Calculated properties

When the (501) symmetric tilt boundary about the [010] axis in β-phase Sn is calculated with DFT-r2SCAN (remark: r2SCAN puts another bulk phase lower; a lower structure may exist; may depend on the cell's size), the nearest-neighbour Sn–Sn distance is 2.95 angstrom.